| formula | system | theory | remark | distance from a replaced site to the nearest atom of the rest of the film [Å] |
|---|---|---|---|---|
| Zr₂WVC₄ | thin film exposing the (112̄0) face, about 8 Å thick, with Nb for the outermost Zr | DFT (PBEsol) | doubtful: the cells may differ in a second way, such as a distortion that only some of them made, so their differences needn't come from the stated change | 2.001 |
| La₅ScZn₄ | thin film exposing the (110) face, about 8 Å thick, with Hg for the outermost Zn | DFT (PBEsol) | doubtful: a label or description may not fit the structure that was computed | 3.126 |